First-principles data

hydroxylated monoclinic HfO2(-111), with 2.3 terminal OH and 2.3 bridging OH per nm², surface Hf atom (bonded to 6 O, and to 2 F of the adsorbate; 2.0 Å below the adsorbate-free surface's top heavy atom) beside the adsorbed product of the step O-MoF5* + H2O → O-MoF4(OH)* + HF (earlier: MoF6 binds at O-H and loses F as HF), coverage 0.76 per nm² by r2SCAN on r2SCAN+rVV10 geometries (remark: the product may have lower forms) => ground-state QTAIM charge of Hf 2.68 e, q_Bader(Hf) with the core hole (hole charge included) 2.84 e